Computed values

* Hf4Zr2CoBi2 [Amm2]: HSE06 enthalpy of formation -0.33 eV per atom